First-principles data

We ran MS-PBEl on Cs2UO4 (space group Cmmm) (remark: doubtful) and found that its electron band mass is 6.90 m_e.
When CsNa$_{2}$As (space group Pmmn) is calculated with AM05, the ΔH$_{f}$ is -0.42 eV/atom.
When Hf$_{2}$PtGe (space group P2$_{1}$/m) is calculated with DFT-PBEsol, the average DOS within approximately ±0.2 eV of the Fermi level is 0.642 states/eV per atom.
When HfMnCoRh (space group F-43m) (+1% uniaxial strain along [001]) is calculated with MACE-MPA-0 (machine-learned potential), the energy difference ΔE with respect to the unstrained lattice is 0.389 meV atom⁻¹ and the σ$_{uniaxial}$ (tensile > 0) is 0.820 GPa.
We ran rVV10 on PPbF7 (space group P-1) (remark: without LO-TO splitting) and found that its highest Γ-point phonon frequency is 781 cm⁻¹.
When NbSe (space group P$\bar{6}$m2) is calculated with DFT-PBEsol, the atomic volume is 17.3 Å³ per atom.
When SrCaIrGaO$_{6}$ (space group Cm) (+2% strain applied along the [001] axis) is calculated with DFT-r2SCAN (remark: doubtful: two programs disagree under PBEsol), the average DOS within approximately ±0.2 eV of the Fermi level is 0.344 states/eV per atom and the spin polarization P close to the Fermi level is -97.24 %.
When Ag$_{2}$In$_{5}$ (space group C2/m) is calculated with DFT-PBEsol (remark: without LO-TO splitting), the highest Γ-point phonon frequency is 149 cm⁻¹.
When ScInSe2 (space group R-3m) is calculated with DFT-r2SCAN, the Debye temperature from elastic constants is 255.2 K.
We ran DFT-r2SCAN on Co2Ni9As (space group P4/mmm) (-1.6% biaxial strain in the (001) plane) and found that its magnetic moment is 0.75 μB per atom.
When Mg3Cu4Al (space group I4/mmm) is calculated with SOGGA, the atomic volume is 14.3 Å³ per atom.
When orthorhombic SrMoO$_{3}$ is calculated with DFT-HSE06, the theoretical electronic band gap is 0.00 eV.